DFT-PBEsol predicts that rhombohedral In2Ga3P2As3 in #160 has a formation energy from the elements of -0.26 eV atom⁻¹. hybrid DFT (HSE06) gives orthorhombic YRuIr in #74 ((001)-plane biaxial strain: -1.5%) an average DOS within approximately ±0.2 eV of the Fermi level of 0.703 states/eV per atom, a strain-induced change in total energy of 4.375 meV atom⁻¹ and an average in-plane normal stress (+ tensile, − compressive) of -2.808 GPa.